Calculations on lithium in an interstitial position in zincite (zinc oxide) (C3v-symmetric defect, net charge +1) with RPBE at r²SCAN's lattice yield a mean Li–O distance (defect Li to 3 O neighbours) of 1.949 angstrom.